Calculations on a (100) thin film of IrCo2Ni (~10 Å thick ({100} of the parent tetragonal lattice), outermost Co replaced by Rh) with r²SCAN yield a magnetic moment of 1.3 μB/atom. With GGA-PBEsol, we obtain for NiCuAlIn in I4/mmm, #139 (remark: doubtful: it includes the strain energy of another functional's geometry) a formation energy of -0.2 eV/atom.